the gas-phase ligand exchange CuI + AlH(CH3)2 → CuH + Al(CH3)2I by r²SCAN-D4//ωB97X-D3(BJ) (remark: not checked against measurements) => enthalpy of reaction at 298 K -8.9 kJ mol⁻¹
corundum (Al2O3), nitrogen incorporated on the oxygen sublattice next to zirconium incorporated on the aluminum sublattice, charge -1, spin 1/2, about C1 symmetry, nucleus: Al with 6 O at 1.80 to 2.02 Å, 3.21 Å from the atom with the most spin by r²SCAN on HSE06 geometries (remark: the isotropic part lacks core polarization) => a_iso(²⁷Al) 8.40 MHz, ²⁷Al anisotropic hyperfine constant b (A∥ = a + 2b) -0.70 MHz
Hf(HCl)Cp2NCl adsorbed on Hf/N-terminated HfN(100) by RPBE//rev-vdW-DF2 (remark: the same calculation in rev-vdW-DF2 missed its lab check; some starts fell apart, so it may be short-lived) => ΔE_form, energy zero set by solid Hf and CH4, HCl, NH3 and H2 gases 9.37 eV
free-standing wurtzite (P6_3mc) AlN(0001) slab with 6 cation layers, 2×2 supercell, 2 Cl⁻ adsorbed on the positive surface and as many H⁺ on the negative surface per 33 Å² cell by r²SCAN on r²SCAN+rVV10 geometries (remark: not checked against measurements; includes the effect of the field from its faces' net charge; the bare film is only metastable) => energy of reaction of the pristine film with HCl, per charge pair formed on its faces (negative if exothermic) -6.052 eV